r²SCAN predicts that an O atom (bonded to 4 Zn; 3.24 Å from the defect) at interstitial H (charge -1; as H on metal; nearest metals Zn at 1.6 Å, In at 1.9 Å, In at 3.1 Å, In at 3.3 Å and Zn at 3.5 Å) in amorphous multicomponent oxide with In, Ga and Zn cations in a mole ratio of 2:1:3 (remark: not checked against measurements; a learned potential made the glass; usually not the lowest form at this charge; without the cell's charged background, about 0.2 eV higher per unit of positive charge; with the core hole its sign may differ) has an initial-state O 1s binding-energy shift (relative to its element's mean in the defect-free film) of 0.19 eV and an initial-state O 1s binding-energy shift (relative to the same atom without the defect) of -0.24 eV.

r²SCAN+rVV10 gives the etch step *NH2 + *NH → *N + NH3(g) (NH3 forming from NH2 and a neighbouring NH; once the site has reacted with 3 HF) on ZrN (100) surface, no adsorbates (in-plane supercell area: 1.36 nm2) (remark: not checked against measurements; a better way to the gas may need less; a higher saddle may lie on the way; its electronic state is in doubt; the initial surface may have a lower form; the saddle covers only a later part of the step) an overall barrier (largest rise from any state to a later one, desorption included) of 1.60 eV.

LAK on r²SCAN geometries gives an O atom (bonded to 1 In, 1 Ga and 1 Zn at 1.81 to 2.02 Å) in amorphous multicomponent oxide with In, Ga and Zn cations in a mole ratio of 1:1:2 (quenched sample no. 8, free of defects) (remark: such values missed their lab check; a learned potential made the glass) a quadrupole coupling C_Q of ¹⁷O of 4.94 MHz.

r²SCAN gives the C(La) defect in A-type La2O3 (net spin moment: 1 μB for charge +2, 0 μB for charge +1) (remark: the same atoms are lower as another defect; such values missed their lab check) an effective phonon energy (charge +2, along the +2/+1 configuration coordinate) of 18 meV, a relaxation energy (charge +1, from the geometry of charge +2) of 1.23 eV, a Huang Rhys factor (charge +1, from the geometry of charge +2) of 43, an effective phonon energy (charge +1, along the +2/+1 configuration coordinate) of 24 meV and an emission width at 0 K (electron capture at charge +2) of 0.54 eV.

PBEsol ΔSCF on HSE06 geometries gives an O atom (bonded to 3 Al at 1.81 to 1.88 Å; 1.8 Å from the defect's centre; 3.6 Å into the amorphous Al2O3 from the interface) at an O vacancy (charge +2; 5.2 Å into the amorphous Al2O3 from the interface) in a stack of amorphous Al2O3 on amorphous SiO2 (remark: atoms' shifts narrowly missed their lab check; one small model of the interface; includes a wider rearrangement of the stack) a core-level O 1s binding-energy shift (relative to the mean line inside the amorphous Al2O3 without the defect) of 1.43 eV, an initial-state part of the O 1s shift (relative to the mean line inside the amorphous Al2O3 without the defect) of 1.53 eV and a final-state (screening) part of the O 1s shift (relative to the mean line inside the amorphous Al2O3 without the defect) of -0.10 eV.

HSE06 ΔSCF on r²SCAN+rVV10 geometries predicts that an S atom (bonded to 2 H, and to Hf of the surface; donating an H bond to O) of intact adsorbed H2S on clean monoclinic HfO2(001) slab (surface coverage 0.95 nm⁻²) (remark: its lab check passed, but had no case like this; the surface is metastable, as it has a lower form; at best metastable, as a reacted form is lower) has a core-level S 2p3/2 binding energy (from the vacuum level of the adsorbate-free surface, calibrated to one measured line) of 169.58 eV.

HSE06 on r²SCAN geometries gives an O atom (bonded to 3 Ga; 3.99 Å from the defect) at interstitial H (charge -1; as H on metal; nearest metals Zn at 1.7 Å, Zn at 1.7 Å, Ga at 2.5 Å, Ga at 3.1 Å and Ga at 3.3 Å) in amorphous Ga-Zn-O with Ga:Zn = 2:1 (remark: such values missed their lab check; a learned potential made the glass; usually not the lowest form at this charge; includes a lasting rearrangement of the glass) a quadrupole coupling C_Q of ¹⁷O of 5.43 MHz.

HSE predicts that the Ca(Al)-Ca(Al) associate in wurtzite AlN (charge 0, spin 1, about C1 symmetry, nucleus: Al with 4 N at 1.84 to 1.89 Å, 1.84 Å from the atom with the most spin, mean of 2 alike) (remark: the isotropic part lacks core polarization) has an isotropic ²⁷Al hyperfine coupling a of -14.4 MHz and an axial ²⁷Al hyperfine coupling b (A∥ = a + 2b) of 0.52 MHz.